- pristine monoclinic HfO<sub>2</sub>(-111), one impact of a neutral 25 eV Ne atom, incidence along the surface normal, impact parameter 0.80 Å with respect to O at 1.2 Å depth and 1.59 Å with respect to Hf at 1.2 Å depth, surface temperature 0 K, depth counted downward from the top host atom: r2SCAN molecular dynamics (remark: one trajectory, not a mean) projectile depth at 27.1 fs 0.72 Å, projectile depth at 35.6 fs 0.98 Å, projectile depth at 68 fs 1.63 Å, projectile depth at 100.6 fs 1.76 Å, projectile depth at 127.2 fs 2.11 Å, projectile depth at 211.2 fs 1.74 Å
- rearranged form of amorphous Si3N4 with NH2 and NH, one impact of a neutral 25 eV H atom, incident along the normal, on a line that passes 1.12 Å from N 4.2 Å below the top and 0.41 Å from Si 5.2 Å below the top, slab at 0 K, at the moment of the greatest force on the projectile: r2SCAN molecular dynamics (remark: the slab is thin for this impact; one trajectory, not a mean; a learned potential made the glass) projectile depth below the topmost host atom (negative if above) 4.64 Å
- free monolayer of h-BN, one impact of a neutral 25 eV Ne atom, incident along the normal, aimed at a point 0.1 Å from the highest B atom, on a line that passes 0.10 Å from B at the top and 1.38 Å from N at the top, slab at 0 K, depths below the host's highest atom, negative above it: r2SCAN molecular dynamics (remark: one trajectory, not a mean) projectile depth at 49.7 fs -1.72 Å
- single layer of WSe<sub>2</sub>, one impact of a neutral 35 eV Ar atom, launched straight down at a 0 K slab, toward a spot 0.1 Å from the middle of the widest space between top atoms, on a line 1.81 Å from one top Se and 1.94 Å from a second, depths counted down from the highest host atom, negative values lying above it: r2SCAN molecular dynamics (remark: one trajectory, not a mean) projectile depth at 1 fs -3.42 Å, projectile depth at 6 fs -2.77 Å, projectile depth at 11 fs -2.12 Å, projectile depth at 16.2 fs -1.47 Å, projectile depth at 21.7 fs -0.83 Å, projectile depth at 22.9 fs -0.70 Å
- Si(100)-(2×1), with one H on each dimer atom, one impact of a neutral 15 eV Ar atom, incident along the normal, aimed at a point 0.1 Å from the middle of the widest gap between the top atoms, on a line that passes 1.91 Å from Si 1.2 Å below the top and 0.15 Å from Si 2.5 Å below the top, slab at 0 K, depths below the host's highest atom, negative above it: r2SCAN molecular dynamics (remark: one trajectory, not a mean) projectile depth at 1.3 fs -2.79 Å, projectile depth at 8.9 fs -2.14 Å, projectile depth at 16.6 fs -1.49 Å, projectile depth at 24.3 fs -0.84 Å, projectile depth at 32.3 fs -0.19 Å, projectile depth at 41.5 fs 0.44 Å
- initially bare TiN(100), after 5.6 exchanges per nm² of N for O, one impact of a neutral 25 eV Ar atom, normal incidence, aimed 0.1 Å from the highest Ti atom, along a line passing 0.10 Å from Ti 0.2 Å below the top and 1.94 Å from N at the top, slab at 0 K, depths measured down from the host's highest atom, negative above it: r2SCAN molecular dynamics (remark: one trajectory, not a mean) projectile depth at 1.2 fs -4.02 Å, projectile depth at 7.1 fs -3.37 Å, projectile depth at 13 fs -2.72 Å, projectile depth at 18.9 fs -2.07 Å, projectile depth at 24.9 fs -1.46 Å, projectile depth at 28.7 fs -1.17 Å
- amorphous InGaZnO<sub>4</sub> with no surface termination, one impact of a neutral 25 eV Ar atom, incidence along the surface normal, impact parameter 1.57 Å with respect to Ga at 1.9 Å depth and 1.76 Å with respect to O at 2.2 Å depth, surface temperature 0 K, depth counted downward from the top host atom: r2SCAN molecular dynamics (remark: one trajectory, not a mean; a learned potential made the glass) projectile depth at 1.2 fs -1.72 Å, projectile depth at 7.1 fs -1.07 Å, projectile depth at 13 fs -0.42 Å, projectile depth at 19 fs 0.23 Å, projectile depth at 25.1 fs 0.87 Å, projectile depth at 30.3 fs 1.38 Å
- pristine W(100), one impact of a neutral 25 eV He atom, incident at 90° to the surface plane, undeflected path 1.18 Å from one W and 1.79 Å from a second, both in the topmost layer, target temperature 0 K, depth increasing inward from the highest host atom: r2SCAN molecular dynamics (remark: one trajectory, not a mean) projectile depth at 0.4 fs -3.27 Å, projectile depth at 2.3 fs -2.62 Å, projectile depth at 4.1 fs -1.97 Å, projectile depth at 6 fs -1.32 Å, projectile depth at 8 fs -0.68 Å, projectile depth at 10.3 fs -0.06 Å
- amorphous SiO<sub>2</sub> slab bearing 1.4 free OH groups per square nanometer, one impact of a neutral 50 eV Ar atom, incident along the normal, aimed at a point 0.1 Å from the highest Si atom, on a line that passes 1.28 Å from O at the top and 1.96 Å from H 0.1 Å above the top, slab at 0 K, depths below the host's highest atom, negative above it: r2SCAN molecular dynamics (remark: the slab is thin for this impact; one trajectory, not a mean; a learned potential made the glass) projectile depth at 32.6 fs -0.12 Å, projectile depth at 49.2 fs -0.52 Å, projectile depth at 64.8 fs -1.00 Å, projectile depth at 79.8 fs -1.46 Å
- pristine Ru(0001), one impact of a neutral 25 eV Cl atom, θ = 0° from the surface normal, impact parameter b = 0.77 Å (Ru, top layer) and 1.30 Å (Ru, depth 2.0 Å), T<sub>slab</sub> = 0 K, depth = 0 at the topmost host atom, negative above: r2SCAN molecular dynamics (remark: one trajectory, not a mean) projectile depth at 32.3 fs -1.02 Å, projectile depth at 40.8 fs -1.37 Å, projectile depth at 48.3 fs -1.82 Å, projectile depth at 55.7 fs -2.28 Å, projectile depth at 63.2 fs -2.72 Å, projectile depth at 70.9 fs -3.15 Å
- GaN(0001), with three Cl for every four top Ga atoms, one impact of a neutral 15 eV Ar atom, incident along the normal, on a line that passes 1.42 Å from Cl 1.8 Å above the top and 0.16 Å from Ga 0.1 Å below the top, slab at 0 K, depths below the host's highest atom, negative above it: r2SCAN molecular dynamics (remark: one trajectory, not a mean) projectile depth at 1.3 fs -5.24 Å, projectile depth at 8.9 fs -4.59 Å, projectile depth at 16.6 fs -3.94 Å, projectile depth at 24.7 fs -3.30 Å, projectile depth at 30.3 fs -2.93 Å, projectile depth at 34.4 fs -2.68 Å